Calculated properties

An O atom (bonded to 1 In, 1 Ga and 1 Zn; 2.89 Å from the defect) at an O vacancy (charge +2; the missing O was bonded to 1 In, 1 Ga and 2 Zn; nearest metals Zn at 2.2 Å, In at 2.5 Å, Ga at 2.7 Å, Zn at 3.0 Å and In at 3.5 Å) in a-InGaZnO4 (cooling rate 3 K/ps) was studied in LAK on r²SCAN geometries (remark: such values missed their lab check; a learned potential made the glass; includes a lasting rearrangement of the glass; the sign means little, as η is near 1), where its ¹⁷O C_Q equals 4.81 MHz.